DFT results

When TiSnO4 in #65 is calculated with r²SCAN, the bulk modulus B is 221 GPa.
When L12 Pt3Ge in #221 is calculated with r²SCAN, the formation enthalpy is -0.21 eV atom⁻¹.
We ran r²SCAN on Ba3Ge4Se in #62 and found that its bulk modulus B is 30 GPa.
When MgPtTeO6 in P6322 is calculated with r²SCAN, the magnetization M is 0.00 Bohr magnetons per atom.
When VF2 in Pnma is calculated with r²SCAN, the maximum atomic magnetic moment μ_max is 2.26 μB, the μ0M is 0.00 T and the energetic preference for ferromagnetism over the lowest-lying alternative ordering is -11 meV per magnetic atom.
We ran HSE on KNbTeO6 in #46 and found that its calculated E_gap is 4.15 eV.
We ran r²SCAN on CsSn2Ge3 in #12 and found that its magnetization M is 0.00 Bohr magnetons per atom.
We ran r2SCAN+rVV10 on YInTe2 in P63/mmc and found that its shear elastic modulus is 21 GPa and its modulus of elasticity in tension is 51 GPa.
When the (211) surface of Sc3Ni5B2 in P4/mbm is calculated with r²SCAN, the surface energy is 1.85 J m-2.
We ran r²SCAN on LiLaNi in Pnma and found that its calculated E_gap is 0.00 eV.
When V5Cu4 in Fmmm is calculated with r²SCAN, the D_calc is 7.54 g/cm³, the atomization energy per atom is 4.31 eV atom⁻¹ and the density of states at the Fermi level is 0.872 per eV per atom.
When TlBO3 in #167 is calculated with r²SCAN, the D_calc is 7.58 g/cm³, the energy above the convex hull of competing phases is -33 meV per atom and the atomization energy per atom is 5.06 eV atom⁻¹.
We ran r²SCAN on RbAu(OH)4 in #38 and found that its bulk modulus B is 30 GPa.
We ran r2SCAN+rVV10 on ordered Cd1.5Zn3.5Cl8 in #2 and found that its D_calc is 3.60 g/cm³, its energy above the convex hull of competing phases is 33 meV per atom and its atomization energy per atom is 2.70 eV atom⁻¹.
When CaCu4Sn in F-43m is calculated with GGA-PBEsol, the shear elastic modulus is 53 GPa and the modulus of elasticity in tension is 136 GPa.
When ordered MgTe0.08S0.92 (001) in #71 is calculated with r²SCAN, the surface energy is 0.24 J m-2.
When RbGaGe4Se10 in #7 is calculated with HSE, the calculated lowest direct bandgap is 1.87 eV and the bandgap calculated with spin–orbit coupling (SOC) is 1.67 eV.
When K4Na14Ba9O18 in #12 is calculated with r2SCAN+rVV10, the bulk modulus B is 49 GPa.
We ran r²SCAN on V2RuAu in #129 and found that its volume per atom is 14.6 A^3/atom.
We ran r²SCAN on GaTh2Hf3N3 (011) in #63 and found that its surface energy is 1.69 J m-2.
We ran r²SCAN on Ta2Be17 (01-11) in #166 and found that its surface energy is 2.74 J m-2.
When Ti2Si2O7 in C2/m is calculated with r2SCAN+U, the volume per atom is 11.1 A^3/atom.
We ran r2SCAN+U+rVV10 on Cu4URuV6O24 in #14 and found that its volume per atom is 10.8 A^3/atom.
We ran r²SCAN on ZnAl4As4Te in Cmc21 and found that its shear elastic modulus is 39 GPa and its modulus of elasticity in tension is 98 GPa.